| compound | case | method | average S–Ga bond length over 3 bonds to the defect S [angstrom] |
|---|---|---|---|
| wurtzite gallium(III) nitride | S-Fe pair ($\mathrm{S_{N}}$–$\mathrm{Fe_{Ga}}$), charge +1, C3v symmetry | RPBE at r²SCAN's lattice | 2.255 |